Crystal & Space group & Case & Method & Remark & Isotropic hyperfine parameter a for ⁴⁷Ti [MHz] & Axial component of the ⁴⁷Ti hyperfine tensor, (A∥ − a$_{iso}$)/2 [MHz] & C$_{Q}$(⁴⁷Ti) [MHz] & Atomic spin population (Voronoi partitioning) [electrons] \\
\hline
anatase TiO$_{2}$ & I4$_{1}$/amd & F incorporated on the O sublattice next to Y incorporated on the Ti sublattice, charge +1, spin 1/2, about C2v symmetry, nucleus: Ti with 6 O at 1.82 to 2.14 Å, 2.14 Å from the atom with the most spin, mean of 2 alike & DD-PBE0 on HSE06 geometries & a lower, rearranged state exists & 2.56 & -0.14 & 28.2 & -0.019 \\